{"formula": "ordered Ge0.25Si0.75", "sg": "P-4m2, No. 115", "case": "Nb_Si, ordered alloy, Wyckoff position 2g with 2 Si and 2 Ge neighbors at an average distance of 2.38 Å", "xc": "r2SCAN with HSE06 band edges", "remark": "less sure for a partly filled d or f shell; a charge may not be stable; this method missed its lab check", "transition level above valence band (+1/0) [eV]": 0.41, "transition level below conduction band (+1/0) [eV]": 0.52, "transition level above valence band (0/-1) [eV]": 0.56, "transition level below conduction band (0/-1) [eV]": 0.36}
{"formula": "In on Mo's site in free-standing monolayer 2H-MoSe2", "xc": "rev-vdW-DF2", "remark": "such values missed their lab check", "transition level above valence band (-1/-2) [eV]": 1.68, "transition level below conduction band (-1/-2) [eV]": -0.19, "transition level relative to the vacuum level (-1/-2) [eV]": -3.85}
{"formula": "an extra Ru atom in amorphous GeSe2", "case": "mean over cells' lowest sites", "xc": "HSE06 on r2SCAN geometries", "remark": "not checked against measurements; a learned potential made the glass; the guest binds to a flaw of the glass in some cells; an electronic state is unsure", "transition level above valence band (+2/+1) [eV]": 0.03, "transition level above valence band (+1/0) [eV]": 0.51, "transition level above valence band (0/-1) [eV]": 1.36}
{"formula": "vacancy of W in free-standing monolayer WSSe (Janus 2H)", "xc": "rev-vdW-DF2", "remark": "such values missed their lab check", "transition level above valence band (-1/-2) [eV]": 1.98, "transition level below conduction band (-1/-2) [eV]": -0.24, "transition level relative to the vacuum level (-1/-2) [eV]": -3.66}
{"formula": "monoclinic ZrO2", "case": "(Mg_Zr + V_O) complex, ground-state configuration in each charge state", "xc": "DFT (r2SCAN)", "remark": "not checked against measurements", "transition level above valence band (0/-1) [eV]": 3.54, "pressure coefficient of the transition level's height above the valence band (0/-1) [meV/GPa]": 6, "pressure coefficient of the transition level's depth below the conduction band (0/-1) [meV/GPa]": -5}
{"formula": "interstitial Ni inside the layer of free-standing monolayer InSe", "xc": "hybrid DFT (HSE06)", "remark": "such values missed their lab check", "transition level above valence band (+1/0) [eV]": 1.29, "transition level below conduction band (+1/0) [eV]": 0.98, "transition level relative to the vacuum level (+1/0) [eV]": -5.14}
{"formula": "adatom of H on the S face on free-standing monolayer MoSSe (Janus 2H)", "xc": "hybrid DFT (HSE06)", "remark": "a charge is only barely stable; such values missed their lab check", "transition level above valence band (0/-1) [eV]": 2.10, "transition level below conduction band (0/-1) [eV]": 0.01, "transition level relative to the vacuum level (0/-1) [eV]": -3.97}
{"formula": "Li_i (intralayer) in free-standing monolayer 2H-MoTe2", "xc": "dielectric-dependent range-separated hybrid r2SCAN", "remark": "the defect holds the carrier little better than the perfect sheet does; such values missed their lab check", "transition level above valence band (-1/-2) [eV]": 2.04, "transition level below conduction band (-1/-2) [eV]": -0.13, "transition level relative to the vacuum level (-1/-2) [eV]": -3.36}
{"formula": "m-HfO2", "case": "(In_Hf + V_O) complex, O site type: 3 × Hf at mean 2.08 Å, spin polarization 1 μB at q = 0 and 0 μB at q = -1", "xc": "HISS", "remark": "one charge is never the lowest (negative U); this method missed its lab check", "transition level above valence band (0/-1) [eV]": 3.96, "transition level below conduction band (0/-1) [eV]": 2.61}
{"formula": "alpha-Si3N4", "sg": "P31c, No. 159", "case": "Rh_Si, 6c Wyckoff site, 4 N neighbors, mean distance 1.74 Å", "xc": "r2SCAN with HSE06 band edges", "remark": "less sure for a partly filled d or f shell; the host's gap may be too narrow", "transition level above valence band (+1/0) [eV]": 1.82, "transition level below conduction band (+1/0) [eV]": 4.31, "transition level above valence band (0/-1) [eV]": 2.89, "transition level below conduction band (0/-1) [eV]": 3.25, "transition level above valence band (-1/-2) [eV]": 4.12, "transition level below conduction band (-1/-2) [eV]": 2.01}
{"formula": "excess Rh atom in a SiC:H dielectric with 42% H", "case": "cell average, taking the minimum-energy configuration from each cell", "xc": "DD-PBE0 on r2SCAN geometries", "remark": "not checked against measurements; the glass is a bond-switching model; charge or spin leaves the guest in some cells", "transition level above valence band (+1/0) [eV]": 1.70, "transition level above valence band (0/-1) [eV]": 2.03}
{"formula": "rutile GeO2", "case": "Si_Ge", "xc": "DD-RSH-CAM", "remark": "the host's gap may be too wide", "transition level above valence band (+2/+1) [eV]": 0.48, "transition level below conduction band (+2/+1) [eV]": 4.75, "transition level above valence band (+1/0) [eV]": 1.06, "transition level below conduction band (+1/0) [eV]": 4.18}